Computed values

crystal & space group & case & functional & remark & result \\
\hline
CsMnP & #129 & temperature: 300 & Boltzmann equation in r²SCAN+rVV10 & - & r2SCAN+rVV10 anisotropy ratio (max/min) of the lattice thermal conductivity at room temperature 4.2; r2SCAN+vdW average phonon linewidth-to-frequency ratio at room temperature 1.1 %; r2SCAN BTE coherent share of κ$_{lat}$ at room temperature 1.00 % \\
WSi$_{4}$As$_{2}$P$_{4}$ & #11 & - & Boltzmann equation in r²SCAN+rVV10 & without scattering by electrons; metallic, and in good metals electrons carry most of the heat; the lattice part leaves out scattering by electrons, so may be too high & r2SCAN+rVV10 anisotropy ratio (max/min) of the lattice thermal conductivity at room temperature 31.2; lattice thermal conductivity along the least conductive direction at room temperature (BTE, r2SCAN) 1.66 W m-1 K-1; BTE-calculated mean phonon thermal conductivity κ$_{ph}$ at room temperature using the r²SCAN functional 34.66 W m-1 K-1 \\